Within PBEsol, Ag impurity at the fcc Cu Σ9[11̄0](111)/(1̄1̄5) asymmetric tilt grain boundary (one segregated atom for every 1.00 nm² of boundary) (remark: only its sign in r2SCAN was checked against measurements) is found to have a Rice-Wang change in work of separation per solute atom, solute at its most stable site on either fracture surface (negative if embrittling) of -0.28 eV. Within RPBE, Co substituting for Al at the Σ3 (112)[1-10] symmetric tilt grain boundary in CsCl-type RuAl (one solute atom per 0.87 nm²) (remark: not checked against measurements) is found to have a Rice-Wang change in cleavage work per impurity atom (negative when embrittling), impurity left in place on cleavage of 0.21 eV. Within r²SCAN, carbon at the Σ9 (221)[11̄0] symmetric tilt grain boundary in fcc iridium (one segregated atom for every 0.89 nm² of boundary) (remark: only its sign was checked against measurements) is found to have a Rice-Wang change in work of separation per solute atom, solute at its most stable site on either fracture surface (negative if embrittling) of -0.60 eV and a W_sep(segregated) − W_sep(clean), solute at the lowest-energy site on either fracture surface of -0.11 J/m^2. Cl at an Al site of the [1̄11] Σ7 (321) symmetric tilt grain boundary in NiAl with the CsCl structure (one segregated atom for every 0.92 nm² of boundary) was studied in RPBE (remark: not checked against measurements), where its Rice-Wang change in work of separation per solute atom, solute at its most stable site on either fracture surface (negative if embrittling) equals -3.29 eV. N interstitial at the coincidence-site interface between Si-terminated CoSi₂(111) and Ta-terminated WC-type TaN(0001) (solute coverage 1 atom per 0.86 nm², 7:12 coincidence cell, 10.9° rotation, TaN strained -2.2% and -2.2%) was studied in PBEsol (remark: the same calculation in r2SCAN missed its lab check; an idealized interface, with no sites tried inside the TaN; the conductor would break within itself first), where its Rice-Wang change in work of separation per solute atom, solute on the TaN fracture surface (negative if embrittling) equals -1.54 eV. Within r²SCAN, the Sn impurity in the bcc-Mo Σ3(110) twist GB (one segregated atom for every 0.84 nm² of boundary) (remark: only its sign was checked against measurements) is found to have a Rice-Wang change in work of separation per solute atom, solute at its most stable site on either fracture surface (negative if embrittling) of -2.23 eV and a W_sep(segregated) − W_sep(clean), solute at the lowest-energy site on either fracture surface of -0.42 J/m^2. Within r²SCAN, F segregated to the coincidence interface between Mo(110) and TiN(001) (solute coverage 1 atom per 0.84 nm², 12:10 coincidence cell, 26.2° rotation, TiN strained -1.9% and -4.1%) (remark: this method missed its lab check; an idealized interface, with no sites tried inside the TiN; the fracture surfaces are metastable) is found to have a Rice-Wang change in work of separation per solute atom, solute on the TiN fracture surface (negative if embrittling) of -2.49 eV and a change in Griffith work of interfacial separation due to the solute, per unit area, solute on the TiN free surface after cleavage of -0.47 J/m^2. C at the coincidence interface of Rh(111) with β-Si3N4(0001) (one solute atom per 1.56 nm², matched at 25:3 surface cells, rotated by 30°, Si3N4 strained by 2% and 2%) was studied in RPBE (remark: the same calculation in r2SCAN missed its lab check; an idealized interface, with no sites tried inside the Si3N4; includes a transfer of charge that parted faces wouldn't have), where its Rice-Wang change in work of separation per solute atom, solute on the Si₃N₄ fracture surface (negative if embrittling) equals 1.06 eV. Mn at the Ir/β-Si₃N₄ coincidence phase boundary, (111) plane of Ir against (0001) plane of β-Si₃N₄ (solute coverage 1 atom per 1.60 nm², 25:3 coincidence cell, 30° rotation, Si₃N₄ strained 3.2% and 3.2%) was studied in r²SCAN (remark: this method missed its lab check; an idealized interface, with no sites tried inside the Si3N4; includes a transfer of charge that parted faces wouldn't have), where its Rice-Wang change in work of separation per solute atom, solute on the Si₃N₄ fracture surface (negative if embrittling) equals 0.61 eV and its change in Griffith work of interfacial separation due to the solute, per unit area, solute on the Si₃N₄ free surface after cleavage equals 0.06 J/m^2. Within r²SCAN, the Cu(111)/bcc Ta(110) CSL heterointerface containing Zr (A = 0.78 nm² per solute, coincidence lattice of 14:10 surface meshes, azimuthal rotation 10.2°, Ta strained by 3.1% and -2.7%) (remark: this method missed its lab check; an idealized interface, with no sites tried inside the Ta; the conductor would break within itself first) is found to have a Rice-Wang change in work of separation per solute atom, solute on the Cu fracture surface (negative if embrittling) of 0.08 eV and a change in work of separation per area for cleavage that leaves the solute on copper of 0.02 J/m^2. interfacial Cl in the Rh(111)/Ta-TaN(0001) coincidence interface (Ta-terminated TaN, WC structure type) (solute coverage 1 atom per 1.00 nm², 16:13 coincidence cell, 13.9° rotation, TaN strained 1.5% and 1.5%) was studied in r²SCAN (remark: this method missed its lab check; an idealized interface, with no sites tried inside the TaN; the host has moments that may be an artifact; the conductor would break within itself first), where its Rice-Wang change in work of separation per solute atom, solute on the TaN fracture surface (negative if embrittling) equals -5.94 eV and its change in Griffith work of interfacial separation due to the solute, per unit area, solute on the TaN free surface after cleavage equals -0.95 J/m^2. magnesium at the (101̄2)[12̄10] symmetric tilt grain boundary in hcp ruthenium (one segregated atom for every 0.69 nm² of boundary) was studied in PBEsol (remark: only its sign in r2SCAN was checked against measurements), where its Rice-Wang change in cleavage work per impurity atom (negative when embrittling), impurity left in place on cleavage equals -0.40 eV.